AlY3Si5 (P-62m); PBEsol; B_0 90 GPa
Lu5Zr2TiN8 (P-3m1); r²SCAN; B_0 210 GPa